crystal & space group & case & method & remark & net moment [μB per atom] \\
\hline
VHf2Se6 & P-31m & - & DFT-LDA & - & 0.13 \\
Co3Pt2Al & - & (110) film, about 8 Å thick ({110} on the underlying tetragonal axes) & SOGGA & - & 0.83 \\
(100)-oriented AgDySb$_2$ surface & No. 129 & 4.3 Å film & DFT (PBEsol) & - & 1.15 \\
Co$_2$FeScC & No. 123 & - & OFR2 & - & 0.23 \\
FeYF$_6$ & No. 225 & - & TASK & - & 0.62 \\
(10-10)-oriented Mn$_3$Zr$_3$Ge$_2$Si surface & No. 189 & 22.7 Å film & HSEsol & - & 0.96 \\
(010)-oriented TiMn$_2$S$_4$ surface & No. 12 & 8.2 Å film & HSE06 hybrid DFT & doubtful: the result may owe much to the strain of another method's geometry & 1.37 \\
Ga$_4$Al$_2$FeY$_2$ & No. 139 & - & r2SCAN meta-GGA & - & 0.23 \\